Computed values

PBEsol run on α-cristobalite SiO₂(101) surface with 4.9 single silanol groups per nm², band of the O-H stretch of weakly hydrogen-bonded OH bonded to Si (the lower in wavenumber of 2 such; 2 modes per cell) at the reacting site before the step O-H* + MoCl5 → O-MoCl4* + HCl, slab model with a cell area of 1.6 nm² (remark: not checked against measurements) finished: IR intensity per cell from the dynamic dipole normal to the surface = 30 km/mol